First-principles data

With r2SCAN+U with 0 eV on V, we obtain for the (111) surface of V2O5 in P4_2/mbc (on: anion, u: V 0) an E_ads(H) on an anion of -1.05 eV.